formula & symmetry & case & theory & remark & E$_f$ [eV] \\
\hline
orthorhombic Sn$_3$GeO$_8$ & Pmmm, no. 47 & neutral missing O atom (site 3 of 4), 24-atom supercell, referenced to the pure elements & SevenNet-0+D3(BJ) (machine-learned potential) & - & 4.66 \\
marcasite FeS$_2$ & Pnnm, no. 58 & neutral interstitial H atom, S-rich environment, 24 atoms per supercell & DFT-LDA & doubtful: it includes the strain energy of another functional's geometry & 1.31 \\
YScNb2O8 & P2 & neutral Y-on-Nb antisite (6-fold site), 24-atom cell, from the pure elements & MACE-MPA-0+D3(BJ) (machine-learned potential) & - & 2.23 \\
tetragonal Si$_2$CGe & P$\bar{4}$m2, no. 115 & neutral missing Ge atom, 32-atom supercell, referenced to the pure elements & DFT (PBE) & doubtful & -1.61 \\
monoclinic Zn$_5$S$_3$Se$_2$ & Cm, no. 8 & neutral missing Zn atom (site 4 of 5), 30-atom supercell, referenced to the pure elements & DFT (PBEsol) & - & 3.77 \\
hexagonal TaMoS$_4$ & P$\bar{6}$m2, no. 187 & neutral Ta antisite on the Mo site, 24-atom supercell, referenced to the pure elements & PBE+rVV10L & doubtful: it includes the strain energy of another functional's geometry & -0.53 \\
tetragonal Ga$_2$Ag & P4/mmm, no. 123 & neutral missing Ga atom, Ga-rich environment, 24 atoms per supercell & MACE-MPA-0 (machine-learned potential) & - & 0.49 \\
MgZnGe2O6 & R3 & neutral Ge-on-Mg antisite, 40-atom cell, from the pure elements & MACE-MPA-0 (machine-learned potential) & - & 4.67 \\